Simulation summary

Compound & Case & Theory & Remark & Shift of the onset of the O K-edge absorption (relative to the same atom without the defect) [eV] & Shift of the centroid of the O K-edge absorption (relative to the same atom without the defect) [eV] \\
\hline
low-density amorphous InGaZnO$_{4}$ (5.53 g/cm³) & O atom (neighbours Zn at 1.86 Å (which has 3 O), In at 2.03 Å (4 O), In at 2.19 Å (6 O); 2.82 Å from the defect) at an O vacancy (charge +2; the missing O was bonded to 2 In and 1 Ga; nearest metals In at 2.4 Å, In at 2.5 Å, Ga at 2.9 Å, Ga at 3.0 Å and Zn at 3.1 Å) & LAK with a full core hole on r2SCAN geometries & such values missed their lab check; a learned potential made the glass & -1.27 & -0.02 \\